{"compound": "W3Ta", "space_group": "Cmcm, no. 63", "method": "MACE-MPA-0 (machine-learned potential)", "bulk modulus [GPa]": 340}
{"compound": "Sc2S2Te", "space_group": "Immm", "method": "DFT-r2SCAN", "static dielectric constant": 19}
{"compound": "CaMg3As2N6", "space_group": "P1", "method": "r2SCAN+D4", "hole mass (harmonic mean over directions) [m_e]": 1.647}
{"compound": "SnGaMn", "space_group": "I4mm, no. 107", "system": "(001) in-plane biaxial strain of +1%", "method": "DFT-r2SCAN", "lattice constant a [Å]": 3.558, "lattice constant c [Å]": 8.856, "density [g/cm³]": 7.211, "mean distance to the nearest neighbour [Å]": 2.847, "shortest distance from Ga to its first shell of neighbours [Å]": 2.846, "longest distance from Ga to its first shell of neighbours [Å]": 2.971}